HfPdAl [F-43m]
functional: GGA-PBEsol
lattice constant a: 6.140 Å
density: 8.948 g/cm³
mean distance to the nearest neighbour: 2.659 Å
shortest distance between two atoms: 2.659 Å

ZrSiS [No. 129], Se replacing S, 1 of 8 replaced
functional: r²SCAN
lattice constant a: 3.556 Å
lattice constant c: 8.213 Å
mean distance from the doped site to its 5 nearest neighbours: 2.760 Å
change in volume per atom: 1.191 %